Calculated properties

| Formula | Symmetry | Case | Functional | Remark | Result |
|---|---|---|---|---|---|
| InAl4Sb5 | No. 119 | - | r2SCAN meta-GGA | - | volume 30.5 Å³/atom |
| Sr2BiF2 | I4/mmm | (101) surface, 11.6 Å film | r2SCAN+SOC | doubtful | density of states within about 0.2 eV of the Fermi level 0.133 states/eV per atom |
| MgHfZrZn (110) surface | No. 99 | t_film = 4.4 Å | r2SCAN meta-GGA | - | mean distance to the nearest neighbour 2.794 Å; distance between the film's outermost nuclei 2.300 Å; shortest distance between two atoms 2.753 Å |
| Cd2Zn3SSe4 | C2 | (100) surface, 13.7 Å film | DFT (PBEsol) | - | electron affinity 4.55 eV |
| Hf3Ti2In3 | P63/mcm | Mg substituting for In, 8.33% Mg | r2SCAN meta-GGA | - | lattice constant a 8.273 Å; lattice constant c 5.574 Å; mean distance from the doped site to its 11 nearest neighbours 2.992 Å; change in volume per atom -0.021 % |
| La2Sc2Ge2N | No. 139 | neutral V_Sc defect, 35 atoms/cell | r2SCAN meta-GGA | - | density of states within about 0.4 eV of the Fermi level 0.475 states/eV per atom |
| CoPd (10-11) surface | No. 166 | t_film = 9.1 Å | GAM | - | density of states within about 0.2 eV of the Fermi level 1.084 states/eV per atom; spin polarisation near the Fermi level -71.97 %; largest spin moment on one atom 2.024 μB |
| ScAgP2Se6 | No. 163 | freestanding sheet, 4 layers thick | r2SCAN+D3(BJ) | - | ionization energy 5.87 eV |
| Al2Ge2O7 (001) surface | No. 15 | t_film = 4.6 Å | HSE06@PBE | - | calculated band gap 5.15 eV |
| MnFe2PdNi2 | No. 123 | - | HSE06 hybrid DFT | - | calculated band gap 0.00 eV |
| AlGa2B3N6 | No. 157 | - | DFT (PBEsol) | - | hole mass (harmonic mean over directions) 0.784 m_e; shear modulus (Hill average) 140.9 GPa; Young's modulus (Hill average) 355.4 GPa; highest zone-centre vibration of the computed cell 1040 cm⁻¹; energy of mixing from AlBN2 and GaBN2 in the P3m1 structure -1.936 meV/atom; Poisson's ratio (Hill average) 0.261 |
| Fe5Co3B8 | Pmm2 | - | BEEF-vdW | - | density of states within about 0.4 eV of the Fermi level 0.685 states/eV per atom; spin polarisation near the Fermi level -30.89 %; largest spin moment on one atom 1.271 μB |
| Sr2AgGe2 | C2/m | (010) surface, 9.3 Å film | r2SCAN+D3(BJ) | - | calculated band gap 0.00 eV |
| Pt2Cu3 | P42/m | (001) surface, 7.6 Å film | HSE06 hybrid DFT | - | density of states within about 0.2 eV of the Fermi level 0.333 states/eV per atom |
| FeCo5 | P-62m | (10-10) surface, 7.4 Å film | r2SCAN meta-GGA | - | net moment 1.96 μB/atom |
| magnesium hafnate (MgHfO3) | No. 148 | neutral V_Hf defect, pure-element reservoirs, 40-atom supercell | DFT (PBEsol) | - | defect formation energy 15.94 eV |
| MnCoB2 (010) surface | No. 26 | t_film = 7.9 Å | PBEsol+DMFT | - | largest lasting moment of a d shell in the paramagnet 3.521 μB; largest instantaneous moment of a d shell 3.689 μB |
| Fr2AgF6 | No. 225 | neutral Cu_i defect, 36 atoms/cell | r2SCAN meta-GGA | doubtful | largest spin moment on one atom 1.199 μB |
| Sc4PtAu2Zn (11-20) surface | No. 166 | t_film = 4.7 Å | HSE06 hybrid DFT | - | density of states within about 0.2 eV of the Fermi level 0.572 states/eV per atom |
| Ga2AlAsTe3 (010) surface | No. 8 | t_film = 8.2 Å | DFT (PBEsol) | - | electron affinity 4.20 eV |
| TaW5Mo4 (110) surface | No. 123 | t_film = 4.5 Å | rev-vdW-DF2 | - | work function 4.88 eV |
| V4W5 | No. 139 | Ti_V defect, 8.33% Ti substitution | HSE06 hybrid DFT | doubtful | density of states within about 0.4 eV of the Fermi level 0.674 states/eV per atom |
| AgSn2Bi | No. 63 | - | r2SCAN meta-GGA | - | volume 26.0 Å³/atom |
| MnFe6Al5 (010) surface | No. 65 | t_film = 12.0 Å | SCAN+rVV10 | doubtful | density of states within about 0.2 eV of the Fermi level 0.691 states/eV per atom; spin polarisation near the Fermi level -16.08 %; largest spin moment on one atom 2.363 μB |